Crystal & Symmetry & Case & Theory & Result \\
\hline
Fe$_{2}$Pt$_{7}$ & P-31m, trigonal & +1.5% uniaxial strain along [0001] & PBEsol & volume per atom 14.5 Å^3/atom \\
PbHg6Te7 & R3m & - & HSE06 & calculated band gap 0.34 eV \\
ordered Ge$_{0.8}$Sn$_{0.2}$S$_{0.2}$Te$_{0.8}$ & R-3m, rhombohedral & - & r2SCAN & density 6.053 g/cm^3; average distance from each atom to its closest neighbor 2.936 angstrom; lattice parameter along the a axis 4.196 angstrom; unit-cell parameter c 51.38 angstrom; average nearest-neighbor distance at the 6-coordinate Ge site 2.930 angstrom \\
Sn2SeSO10 & C2 & - & TASK & calculated E$_{g}$ (direct) 3.831 eV \\